DFT results

aniline adsorbed on a free monolayer of WSe2, coverage 0.66 per nm², intact / ωB97M-V//r²SCAN+rVV10 (remark: not checked against measurements) / adsorption energy (negative if bound): -0.74 eV
RuO4 adsorbed on the amorphous SiO2 surface carrying 4.1 OH per square nanometre, coverage 0.69 per nm², intact / CCSD(T)-corrected RPA+rSE//r²SCAN+rVV10 (remark: not checked against measurements; one small patch, and a learned potential made the glass; the surface is metastable, as it has a lower form) / adsorption energy (negative if bound): -0.59 eV
Al(CH3)3 on mono-Cl-terminated Si(100)-2×1 (one Cl per dimer atom), coverage 0.85 per nm², intact / ωB97M-V//r²SCAN+rVV10 (remark: not checked against measurements; counts from the monomer, though the vapour can be largely dimers; at best metastable, as a reacted form is lower in r2SCAN+rVV10) / adsorption energy (negative if bound): -0.42 eV
adsorbed F atom on the bare (110) surface of niobium, coverage 0.81 per nm² / RPBE (remark: the same calculation in r2SCAN+rVV10 missed its lab check) / adsorption energy (negative if bound): -5.33 eV / energy of adsorption from half an isolated F2 molecule: -4.35 eV
SiH2F2 adsorbate on NiSi2(111), Si-terminated / rev-vdW-DF2 (remark: this method missed its lab check) / adsorption energy E_ads (negative = bound): -0.22 eV / formation energy relative to HF(g), SiH4(g) and H2(g): -2.69 eV
EtSH adsorbed on amorphous Al2O3 with 7.2 F per nm², coverage 0.90 per nm², intact / ωB97M-V//r²SCAN+rVV10 (remark: not checked against measurements; one small patch, and a learned potential made the glass; the surface is metastable, as it has a lower form; a bond of the surface opens) / adsorption energy (negative if bound): -1.25 eV
NMe3 adsorbed on bare Mo(110), coverage 0.89 per nm², intact / rev-vdW-DF2 (remark: the same calculation in r2SCAN+rVV10 missed its lab check) / adsorption energy (negative if bound): -1.18 eV
CF4 adsorbed on the clean C54 TiSi2(001) surface, coverage 0.64 per nm², intact / rev-vdW-DF2 (remark: not checked against measurements; the thin slab distorts; the surface is metastable, as it has a lower form) / adsorption energy (negative if bound): -0.23 eV
HF on AlN(0001) with 75% of top Al sites capped by OH and 25% by H2O, coverage 1.00 per nm², intact / ωB97M-V//r²SCAN+rVV10 (remark: not checked against measurements; the slab has an unscreened polarization field; the surface is metastable, as it has a lower form; at best metastable, as a reacted form is lower in r2SCAN+rVV10) / adsorption energy (negative if bound): -0.78 eV
benzotriazole adsorbed on Co(0001), with a full layer of H in fcc hollows, coverage 1.19 per nm², intact / rev-vdW-DF2 (remark: not checked against measurements) / adsorption energy (negative if bound): -0.65 eV
H2 adsorbed on Ru(0001) precovered with 7.9 O per nm², 1.02 nm² cell / rev-vdW-DF2 (remark: this method missed its lab check on clean surfaces) / adsorption energy E_ads (negative = bound): -0.33 eV
RuCp2 adsorbed on hydroxylated anatase TiO2(001), with 4.7 terminal OH per nm², coverage 0.78 per nm², intact / r²SCAN+rVV10 (remark: not checked against measurements; the real surface's reconstruction is left out) / adsorption energy (negative if bound): -0.78 eV
atomic Cl adsorbed on amorphous HfO2 with 6.7 F per nm², coverage 0.84 per nm² / HSE06-D3//r²SCAN+rVV10 (remark: not checked against measurements; one small patch, and a learned potential made the glass; the surface is metastable, as it has a lower form) / adsorption energy (negative if bound): -1.20 eV / energy of adsorption from half an isolated Cl2 molecule: 0.11 eV
hexafluorobutadiene adsorbed on bare Ni(111), coverage 1.20 per nm², intact / rev-vdW-DF2 (remark: the same calculation in r2SCAN+rVV10 missed its lab check) / adsorption energy (negative if bound): -1.75 eV
EtI adsorbed on bare α-MoO3(010), coverage 0.77 per nm², intact / RPBE-D3//r²SCAN+rVV10 (remark: not checked against measurements) / adsorption energy (negative if bound): -0.32 eV
BuSH adsorbed on bare Ir(111), coverage 0.98 per nm², intact / r²SCAN+rVV10 (remark: this method missed its lab check) / adsorption energy (negative if bound): -1.95 eV
MoO2Cl2 adsorbed on hydroxylated hexagonal La2O3(0001), with 10.0 OH per nm², coverage 0.83 per nm², intact / HSE06-D3//r²SCAN+rVV10 (remark: not checked against measurements; partly dissociated, with a bond stretched by over 18%; one of several forms of this termination; the surface is metastable, as it has a lower form; a bond of the surface opens) / adsorption energy (negative if bound): -3.30 eV
AlMe2Cl adsorbed on hydroxylated MgO(111), with 13.1 bridging OH per nm², coverage 1.09 per nm², intact / r²SCAN+rVV10 (remark: not checked against measurements; counts from the monomer, though the vapour can be largely dimers) / adsorption energy (negative if bound): -2.06 eV
benzotriazole adsorbed on 4H-SiC(0001), with one OH on each top Si atom, coverage 1.02 per nm², intact / r²SCAN+rVV10 (remark: not checked against measurements; an idealized termination) / adsorption energy (negative if bound): -0.72 eV
chd adsorbed on Si-terminated TiSi(210) (axes b < c < a), chd: 1,3-cyclohexadiene / rev-vdW-DF2 (remark: this method missed its lab check) / adsorption energy E_ads (negative = bound): -1.23 eV / formation energy relative to CH4(g) and H2(g): 5.33 eV
Ta(CH3O)5 adsorbate on TaSi2(10-12), Si-terminated / r²SCAN+rVV10//rev-vdW-DF2 (remark: the same calculation in rev-vdW-DF2 missed its lab check) / adsorption energy E_ads (negative = bound): -2.05 eV / ΔE_form (ref. Ta(s), CH4(g), H2O(g), H2(g)): 0.36 eV
SF4 adsorbed on the hydrogen-terminated Si0.5Ge0.5(100) surface with a (2×1) dimer reconstruction and a single H on each dimer atom, coverage 0.82 per nm², intact / ωB97M-V//r²SCAN+rVV10 (remark: not checked against measurements; one random arrangement of the alloy; at best metastable, as a reacted form is lower in r2SCAN+rVV10) / adsorption energy (negative if bound): -0.31 eV
CO on Al-terminated RuAl(100) with 5.6 I atoms per nm² preadsorbed, 1.07 nm² cell / rev-vdW-DF2 (remark: this method missed its lab check on clean surfaces; the surface itself rearranges) / adsorption energy E_ads (negative = bound): -1.03 eV / E_ads − E_ads(clean surface), positive if weaker: -0.18 eV
HfCp(NMe2)3 adsorbed on bare Ta(110), coverage 0.81 per nm², intact / rev-vdW-DF2 (remark: the same calculation in r2SCAN+rVV10 missed its lab check) / adsorption energy (negative if bound): -2.58 eV